DFT results

Sb_La in hexagonal La2O3 (charge -1, spin 1/2, about Cs symmetry, nucleus: La with 7 O at 2.34 to 2.77 Å, 4.03 Å from the atom with the most spin, mean of 2 alike) was studied in hybrid DFT (HSE06) (remark: this charge is never the stable one; the isotropic part lacks core polarization), where its smallest-magnitude principal value of the ¹³⁹La hyperfine tensor equals 18.3 MHz, its lanthanum-139 principal hyperfine constant A2 (second largest in magnitude) equals 18.6 MHz and its largest-magnitude principal value of the ¹³⁹La hyperfine tensor equals 27.4 MHz.